Simulation summary

Q: What does PW6B95-D3(BJ)//ωB97X-D3(BJ) give for the gas-phase reaction CH3C(O)OH + SiCl(OSiH3)3 → HCl + Si(OSiH3)3(OC(O)(CH3)) (second reactant: a molecular model of a chloride; surface modeled: silica) (remark: not checked against measurements)?
A: The 298 K reaction enthalpy is -16.5 kJ mol⁻¹.

Q: What does r²SCAN+rVV10//PBE0-D3(BJ) give for the gas-phase reaction Pt(PF3)4 → Pt(PF3)3 + PF3 (remark: not checked against measurements)?
A: The ΔH_298K of reaction is 129.5 kJ mol⁻¹.

Task: estimate the CCSD(T)//ωB97X-D3(BJ) result for the gas-phase silylation GaF3 + Si2H6 → Ga(SiH3)F2 + SiH3F (remark: not checked against measurements).
Answer: 298 K reaction enthalpy -95.6 kJ mol⁻¹

Task: estimate the r²SCAN-D4//ωB97X-D3(BJ) result for gas-phase ligand exchange between ScCl₃ and SiH(CH₃)₃ to form ScHCl₂ and SiCl(CH₃)₃ (remark: not checked against measurements).
Answer: 298 K reaction enthalpy 112.9 kJ mol⁻¹

Task: estimate the r²SCAN-D4//ωB97X-D3(BJ) result for the gas-phase addition OsO4 + NH3 → OsO2(NH2O)(OH) (remark: not checked against measurements).
Answer: 298 K reaction enthalpy 141.2 kJ mol⁻¹

Task: estimate the PBE0-D3(BJ) result for the gas-phase reaction BCl2(NiPr2) → BHCl2 + iPrN=CMe2 (remark: not checked against measurements).
Answer: ΔH_298K for the reaction 199.4 kJ mol⁻¹ and reaction entropy change at 298 K, 1 bar 201 J/(mol K)

Q: What does PW6B95-D3(BJ)//ωB97X-D3(BJ) give for the gas-phase ligand exchange Al(CH3CH(CH3)O)(CH3)2 + SiH2Cl2 → Al(CH3)2Cl + SiH2ClOCH(CH3)2 (remark: not checked against measurements)?
A: The 298 K reaction enthalpy is -44.3 kJ mol⁻¹.

Task: estimate the optB88-vdW//PBE0-D3(BJ) result for the gas-phase reaction SiCl3CH2CHCH2 → CH2CHCH2 + SiCl3 (remark: not checked against measurements).
Answer: ΔH_298K of reaction 287.1 kJ mol⁻¹